DFT results

Q: What does r2SCAN+rVV10//rev-vdW-DF2 give for the reaction Ni(CH2CHCH2)(Cp)* → Ni(CH2CHCH)(Cp)* + H* on Al/Ni-terminated NiAl(110) precovered with 12.8 Al per nm² (A = 0.94 nm²) (remark: the same calculation in rev-vdW-DF2 missed its lab check on clean surfaces' barriers; the surface itself rearranges; the clean surface was searched harder than the layer; it binds differently on the clean surface)?
A: The energy of the transition state less that on the clean surface, both relative to the gas is -1.23 eV.

Task: estimate the RPBE//rev-vdW-DF2 result for the splitting of surface-bound MoO2Cl2 into adsorbed MoOCl2 and one oxygen adatom on the silicon-terminated (110) face of Mo3Si precovered with 17.7 molybdenum atoms per square nanometer (A = 1.35 nm²) (remark: the barrier may be far too high, as the path may not begin at the reactant's lowest pose; the clean surface's value is doubtful).
Answer: energy of the transition state less that on the clean surface, both relative to the gas -4.52 eV